Simulation summary

Calculations on Ag2CuSiO4 [I-4] with SevenNet-0 (machine-learned potential) yield an elastic constant C11 of 111.2 GPa, an elastic constant C12 of 105.2 GPa, an elastic constant C13 of 90.01 GPa, an elastic constant C33 of 96.44 GPa and an elastic constant C44 of -1.91 GPa.

With EAM (force field), we obtain for TiCo4Al3 [I4/mmm] an elastic constant C11 of 180.7 GPa, an elastic constant C12 of 45.61 GPa, an elastic constant C13 of 119.2 GPa, an elastic constant C33 of 129.1 GPa and an elastic constant C44 of 63.47 GPa.

With vdW-DF2, we obtain for PdNiSn [P4/nmm] (remark: doubtful: the cell is unstable against strain in DFT) an elastic constant C11 of 108.4 GPa, an elastic constant C12 of 73.74 GPa, an elastic constant C13 of 80.95 GPa, an elastic constant C33 of 140.6 GPa and an elastic constant C44 of -11.43 GPa.

With MACE-MPA-0 (machine-learned potential), we obtain for CoGeSi [P6_3/mmc] an elastic constant C11 of -26.23 GPa, an elastic constant C12 of 294.3 GPa, an elastic constant C13 of 50.17 GPa, an elastic constant C33 of 61.17 GPa and an elastic constant C44 of -0.41 GPa.

Calculations on CaZn2Bi2 [P-3m1] with r2SCAN (remark: doubtful: the cell is unstable against strain in DFT) yield an elastic constant C11 of 81.43 GPa, an elastic constant C12 of 30.86 GPa, an elastic constant C13 of 24.01 GPa, an elastic constant C33 of 71.31 GPa and an elastic constant C44 of 0.05 GPa.

Calculations on PbHgSi2P4 [I-4] with PET-OMat-S (machine-learned potential) (remark: doubtful: it relaxed to a cell whose proportions differ from the given one's by over 8%) yield an elastic constant C11 of 97.03 GPa, an elastic constant C12 of 48.23 GPa, an elastic constant C13 of 52.20 GPa, an elastic constant C33 of 50.74 GPa and an elastic constant C44 of 25.40 GPa.

Calculations on TiV2Mn [Fm-3m] (on the lattice of TiV2Mo) with MACE-MPA-0 (machine-learned potential) yield an elastic constant C11 of 145.1 GPa, an elastic constant C12 of 30.34 GPa and an elastic constant C44 of -21.62 GPa.

With optB88-vdW, we obtain for Pb3HgS4 [P-43m] (remark: doubtful: the cell is unstable against strain in DFT) an elastic constant C11 of 42.58 GPa, an elastic constant C12 of 40.35 GPa and an elastic constant C44 of -15.34 GPa.

With PBEsol, we obtain for K2O [R-3m] an elastic constant C11 of 32.04 GPa, an elastic constant C12 of 7.87 GPa, an elastic constant C13 of 1.66 GPa, an elastic constant C33 of 2.68 GPa and an elastic constant C44 of -0.04 GPa.

Calculations on MnFe3 [P6_3/mmc] with r2SCAN (remark: doubtful) yield an elastic constant C11 of -12.33 GPa, an elastic constant C12 of 343.4 GPa, an elastic constant C13 of 85.17 GPa, an elastic constant C33 of 278.8 GPa and an elastic constant C44 of 19.91 GPa.

Calculations on PdCu2Al3 [P4/mmm] with EAM (force field) (remark: doubtful: it relaxed to a cell whose proportions differ from the given one's by over 8%) yield an elastic constant C11 of 81.52 GPa, an elastic constant C12 of 101.9 GPa, an elastic constant C13 of 89.74 GPa, an elastic constant C33 of 177.8 GPa and an elastic constant C44 of 38.46 GPa.

With MACE-MPA-0+D3(BJ) (machine-learned potential), we obtain for CaZn2O3 [P3m1] an elastic constant C11 of 142.5 GPa, an elastic constant C12 of 90.92 GPa, an elastic constant C13 of 72.08 GPa, an elastic constant C33 of 175.8 GPa and an elastic constant C44 of -7.37 GPa.

With PET-OMAD-S (machine-learned potential), we obtain for Sb6MoO12 [R-3] an elastic constant C11 of 14.54 GPa, an elastic constant C12 of 11.53 GPa, an elastic constant C13 of 17.99 GPa, an elastic constant C33 of 122.0 GPa and an elastic constant C44 of 18.83 GPa.

Calculations on TiCu3 [Pm-3m] with r2SCAN (remark: doubtful) yield an elastic constant C11 of 135.2 GPa.

With PET-OMat-S (machine-learned potential), we obtain for Hf5Co4Ge [P4/mmm] an elastic constant C11 of 208.2 GPa, an elastic constant C12 of 112.3 GPa, an elastic constant C13 of 98.36 GPa, an elastic constant C33 of 204.9 GPa and an elastic constant C44 of -17.67 GPa.

With BEEF-vdW, we obtain for K2PdBr6 [R-3] (remark: doubtful: the cell is unstable against strain in DFT) an elastic constant C11 of 15.63 GPa, an elastic constant C12 of 10.80 GPa, an elastic constant C13 of 8.94 GPa, an elastic constant C33 of 18.16 GPa and an elastic constant C44 of 3.92 GPa.

Calculations on Na2TlNbO4 [I-42m] with MACE-MPA-0+D3(BJ) (machine-learned potential) yield an elastic constant C11 of 82.42 GPa, an elastic constant C12 of 30.47 GPa, an elastic constant C13 of 32.67 GPa, an elastic constant C33 of 34.62 GPa and an elastic constant C44 of -18.37 GPa.

Calculations on Ag2CdSTe [P3m1] with PET-OMat-S (machine-learned potential) yield an elastic constant C11 of 59.81 GPa, an elastic constant C12 of 56.55 GPa, an elastic constant C13 of 37.56 GPa, an elastic constant C33 of 67.81 GPa and an elastic constant C44 of 2.08 GPa.

With vdW-DF-C09, we obtain for BaZn2Bi2 [P-3m1] (remark: doubtful: the cell is unstable against strain in DFT) an elastic constant C11 of 74.32 GPa, an elastic constant C12 of 25.99 GPa, an elastic constant C13 of 30.72 GPa, an elastic constant C33 of 61.43 GPa and an elastic constant C44 of -7.88 GPa.

With PBEsol, we obtain for Sc2V3Fe [P6_3/mmc] (remark: doubtful: the cell is unstable against strain in DFT) an elastic constant C11 of 172.3 GPa, an elastic constant C12 of 117.5 GPa, an elastic constant C13 of 119.0 GPa, an elastic constant C33 of 167.8 GPa and an elastic constant C44 of -114.4 GPa.

With r2SCAN, we obtain for In2CaGe [Fm-3m] (remark: doubtful: the cell is unstable against strain in DFT) an elastic constant C11 of 26.57 GPa, an elastic constant C12 of 50.49 GPa and an elastic constant C44 of 6.11 GPa.

Calculations on Ag5PdSn2 [R3m] with PET-OMat-S (machine-learned potential) yield an elastic constant C11 of 122.7 GPa, an elastic constant C12 of 69.73 GPa, an elastic constant C13 of 54.70 GPa, an elastic constant C33 of 135.4 GPa and an elastic constant C44 of 12.94 GPa.

With r2SCAN, we obtain for IrSi [Pm-3m] (remark: doubtful: the cell is unstable against strain in DFT) an elastic constant C11 of 77.40 GPa, an elastic constant C12 of 365.6 GPa and an elastic constant C44 of 90.44 GPa.

Calculations on ordered PuIn0.5Ga0.5 [P4/mmm] with PET-OMat-S (machine-learned potential) yield an elastic constant C11 of 76.68 GPa, an elastic constant C12 of 28.54 GPa, an elastic constant C13 of 38.87 GPa, an elastic constant C33 of 99.09 GPa and an elastic constant C44 of 55.87 GPa.

Calculations on W [I4/mmm] with PET-MAD-S 1.6 (machine-learned potential) (remark: doubtful: the cell is unstable against strain in DFT) yield an elastic constant C11 of 489.0 GPa, an elastic constant C12 of 156.2 GPa, an elastic constant C13 of 146.7 GPa, an elastic constant C33 of 441.6 GPa and an elastic constant C44 of 13.34 GPa.

With MACE-MPA-0 (machine-learned potential), we obtain for LaAu2Cd2 [I4/mmm] an elastic constant C11 of 68.93 GPa, an elastic constant C12 of 68.73 GPa, an elastic constant C13 of 49.69 GPa, an elastic constant C33 of 106.0 GPa and an elastic constant C44 of 22.64 GPa.

Calculations on Ru2Mn [P-3m1] with MACE-MPA-0 (machine-learned potential) (remark: not the ground state) yield an elastic constant C11 of 412.3 GPa, an elastic constant C12 of 219.7 GPa, an elastic constant C13 of 135.9 GPa, an elastic constant C33 of 480.2 GPa and an elastic constant C44 of 44.82 GPa.

Calculations on Ca2SbI [P3m1] with LDA yield an elastic constant C11 of 48.29 GPa, an elastic constant C12 of 19.92 GPa, an elastic constant C13 of 21.75 GPa, an elastic constant C33 of 57.55 GPa and an elastic constant C44 of -1.91 GPa.

With PET-OMAD-S (machine-learned potential), we obtain for SrNa2S2 [I4/mmm] (remark: doubtful: the cell is unstable against strain in DFT) an elastic constant C11 of 80.08 GPa, an elastic constant C12 of 10.13 GPa, an elastic constant C13 of 19.19 GPa, an elastic constant C33 of 103.3 GPa and an elastic constant C44 of -3.32 GPa.

Calculations on LaAu4Al3 [P4/mmm] (on the lattice of LaAu4Ga3) with HSE06 yield an elastic constant C11 of 143.2 GPa, an elastic constant C12 of 57.13 GPa, an elastic constant C13 of 77.73 GPa, an elastic constant C33 of 171.9 GPa, a Poisson's ratio (Hill average) of 0.355 and a longitudinal speed of sound in a polycrystal of 3.658 km/s.

Calculations on Ti3SiC4 [P-6m2] with GFN1-xTB (tight binding) yield an elastic constant C11 of 71.14 GPa, an elastic constant C12 of 468.4 GPa, an elastic constant C13 of 89.99 GPa, an elastic constant C33 of 119.1 GPa and an elastic constant C44 of -7.35 GPa.

Calculations on Zr6C2O [P4_2/mnm] with CHGNet 0.3.0 (machine-learned potential) yield an elastic constant C11 of 84.61 GPa, an elastic constant C12 of 176.7 GPa, an elastic constant C13 of 118.0 GPa, an elastic constant C33 of 195.2 GPa and an elastic constant C44 of 30.92 GPa.